Computed values

α-AlF3(01-12) at its fivefold-coordinated site, reaction Al* + 3 F* + Htfac(g) → Al vacancy + AlF2(tfac)(g) + HF(g) (tfac = trifluoroacetylacetonate) at a top Al atom (originally bonded to 5 F), 1.92 nm² cell
functional: RPBE//r2SCAN+rVV10
remark: r2SCAN+rVV10 missed its lab check on which materials etch
overall reaction energy per atom removed: 2.50 eV

F-terminated m-ZrO2(-111) (18.0 F nm⁻²), reaction Zr* + 4 F* + 4 Ga(NMe2)3(g) → Zr vacancy + Zr(NMe2)4(g) + 4 GaF(NMe2)2(g) at a top Zr atom (originally bonded to 6 F; already out on the surface, 6.4 Å from its lattice site), in a rebuilt form of the surface, 1.33 nm² cell
functional: HSE06-D3(BJ)//r2SCAN+rVV10
remark: r2SCAN+rVV10 missed its lab check on which materials etch; the surface has many rebuilt forms, and lower ones may exist; the surface is metastable, as it has a lower form
overall reaction energy per atom removed: 4.36 eV